First-principles data

crystal; space group; case; theory; γ_surf [J/m^2]
Mg₂RhB₆; Pbam; (041) slab; DFT-r2SCAN; 2.0